First-principles data

PET-OMat-S (machine-learned potential) predicts that orthorhombic ordered YPd4Ga0.5Al0.5 [No. 65] has a formation energy of -0.81 eV atom⁻¹. LAK gives hexagonal YP2 [No. 191] (remark: doubtful: it includes the strain energy of another functional's geometry) a formation energy of -0.64 eV atom⁻¹. PBE gives hexagonal CdSc2PbO6 [No. 187] a formation energy of -1.94 eV atom⁻¹. LDA predicts that hexagonal Cd3B2Sn3C2 [No. 187] (remark: doubtful: it includes the strain energy of another functional's geometry) has a formation energy of 0.98 eV atom⁻¹. LAK predicts that rhombohedral ordered AlP0.4As0.4Sb0.2 [No. 160] (remark: doubtful: it includes the strain energy of another functional's geometry) has a formation energy of -0.52 eV atom⁻¹. PBE predicts that orthorhombic DyMn2CuAl2 [No. 51] has a formation energy of -0.08 eV atom⁻¹. PET-OMat-S+D3(BJ) (machine-learned potential) gives monoclinic ordered InP0.4As0.6 [No. 5] a formation energy of -0.17 eV atom⁻¹. PBE gives trigonal B3AlN2P2 [No. 156] a formation energy of -0.55 eV atom⁻¹. PBEsol gives W3MnCo4P4 [Pm] a formation energy of -0.56 eV atom⁻¹. When MnSe (Fm-3m) is measured, the formation enthalpy is -37 kcal/mol (298 K). PBE predicts that hexagonal MnSe [No. 194] (remark: not the ground state; doubtful: it includes the strain energy of another functional's geometry) has a formation energy of -0.35 eV atom⁻¹. PBE gives triclinic In2Ga2N3Sb [No. 1] a formation energy of 0.11 eV atom⁻¹. PBE gives orthorhombic InCuO [No. 28] a formation energy of -0.47 eV atom⁻¹. MACE-MPA-0+D3(BJ) (machine-learned potential) predicts that hexagonal ordered Na0.5Li0.5S [No. 187] has a formation energy of -0.98 eV atom⁻¹. PBE gives tetragonal Ca2CdSnS4 [No. 123] a formation energy of -1.29 eV atom⁻¹. LDA predicts that rhombohedral AuGaNI [No. 160] (remark: doubtful: it relaxed to a cell whose proportions differ from the given one's by over 8%) has a formation energy of -0.02 eV atom⁻¹. PBE gives rhombohedral CsKH6PbO6 [No. 146] a formation energy of -1.15 eV atom⁻¹.